First-principles data

crystal	space group	system	theory	remark	lowest zone-center optical phonon frequency (negative if imaginary) [cm^-1]
Pb4CdS5	I4	-	PET-OMAD-S (machine-learned potential)	-	35.90
Cr5Si	P-3m1	-	MACE-MPA-0 (machine-learned potential)	-	148.6
Hg3Zn2Se2Te3	Imm2	-	Stillinger-Weber (force field)	-	32.56
Ta3V4	I4/mmm	-	PBEsol	-	43.77
PuRu3C	Pm-3m	-	PET-OMat-S (machine-learned potential)	-	100.3
K4Co7O16	P21	-	PBEsol	-	36.23
Ga2Au2Sn	P3m1	-	PET-MAD-S 1.6 (machine-learned potential)	-	60.24
Ga3Al2P3As2	R3m	-	PET-OMAD-S (machine-learned potential)	-	48.83
LaNiGa5	P4/mmm	-	PBEsol	-	50.26
PtCu6Al7	P2/m	-	MACE-MPA-0 (machine-learned potential)	doubtful: it relaxed to a cell whose proportions differ from the given one's by over 8%	73.09
Cs2SiAsP	Ima2	-	PET-OMAD-S (machine-learned potential)	-	32.47
YSc2Ge4	Immm	-	PET-OMat-S (machine-learned potential)	-	67.94
BiHfZr2N4	P2/m	-	PBEsol	-	39.97
Mg4Ta2Ni3Pd3	P4/mmm	-	PBEsol	-	85.26
YGeTaO6	P42nm	-	SevenNet-0 (machine-learned potential)	-	71.31
MnPd5Si	P4/mmm	-	MACE-MPA-0 (machine-learned potential)	-	84.90
Sr2ZrPbO6	C2/m	-	SevenNet-0 (machine-learned potential)	-	47.42
Hf8Ru3Pt	P4/mmm	-	PET-OMat-S (machine-learned potential)	-	30.34
InAl4N2As3	I-4m2	-	PBEsol	-	41.75
Co2CuSn	Fm-3m	-	LDA	-	196.8
Lu2BiO2	I4/mmm	-	SevenNet-0 (machine-learned potential)	-	37.43
Cd3Zn2Se2Te3	R3m	-	MACE-MPA-0+D3(BJ) (machine-learned potential)	-	20.24
Mg2HgMnTe4	P3m1	-	SevenNet-0 (machine-learned potential)	not the ground state	22.95
InGa4As5	Cm	-	GFN1-xTB (tight binding)	-	37.13
ZrTaSTe3	P3m1	-	HSE06+D3(BJ)	-	34.99
SnSi3O8	C2	-	MACE-MPA-0 (machine-learned potential)	-	56.17
SrScPt2Ga2	P-3m1	-	HSE06	-	62.26
Y2Sc2BiSe3	Cmmm	-	PET-MAD-S 1.6 (machine-learned potential)	-	48.05
KCuH3	P63/mmc	-	PET-OMat-S (machine-learned potential)	-	75.70
C2H4O2SSe	Pc	P = 6 GPa	HSE06+D3(BJ)	-	43.21
Ca2LaPt2PdCd3	Amm2	-	PBEsol	-	58.54
NaAlS2	P-3m1	-	PBEsol	-	135.7